Calculated properties

RbAlPH(11-20) surface (space group P63mc, No. 186), 4.0 Å slab / WC / calculated smallest direct gap 2.414 eV
Mg7Y3Ru (space group P63/mmc, No. 194), Ta_Y, substituted fraction x = 1/12 / mBEEF (remark: doubtful: it includes the strain energy of another functional's geometry) / substitution energy 1.99 eV
In3Se4(110) surface (space group C2/m, No. 12), 3.8 Å slab / DFT (r2SCAN) (remark: doubtful: a missing or small moment may come from starting with too little spin, or none) / work function 4.94 eV
HgInPSe (space group R3m, No. 160) / DFT (PBEsol) / formation energy -0.22 eV/atom